DFT results

Calculations on NiPS4 in C2/m, No. 12 with r2SCAN+rVV10 yield a C46 of -23.9 GPa.
Calculations on Cs5V2S6 in C2/c, No. 15 with r2SCAN+rVV10 yield a cell volume per atom of 36.1 Å3/atom.